| crystal | symmetry | case | method | remark | ⁷³Ge NQCC (eQV_zz/h) [MHz] | asymmetry parameter of the electric-field-gradient (EFG) tensor | integrated spin magnetization in the atom's Voronoi volume [electrons] | s-orbital spin population in the atom's PAW sphere [electrons] | PAW-sphere p spin population of the atom [electrons] | d-orbital spin population in the atom's PAW sphere [electrons] |
|---|---|---|---|---|---|---|---|---|---|---|
| rutile germanium(IV) oxide | P42/mnm, No. 136 | germanium vacancy, charge 0, spin 1, about Cs symmetry, nucleus: Ge with 6 O at 1.73 to 2.17 Å, 2.96 Å from the atom with the most spin | HSE06 | a lower, rearranged state exists; the state is in doubt; the ground state is unsure | 55.3 | 0.40 | 0.006 | -0.003 | 0.003 | 0.005 |